{"compound": "WMoO4F4", "space_group": "C2/m", "method": "rev-vdW-DF2", "E_mix (ref. WO2F2 and MoO2F2, both Cmcm) [meV/atom]": 6.053}